Calculated properties

Q: What does HSE06 (relaxed in HSE06) give for O-site vacancy in an amorphous InGaZnO4 model cooled at 270 K/ps (structure 6, 168 atoms per cell) (remark: a learned potential made the glass; not checked against measurements; the RPA puts such levels lower in energy)?
A: The energy of the conduction band minimum relative to the (+2/0) transition level, between each charge state's most favourable site is -0.15 eV.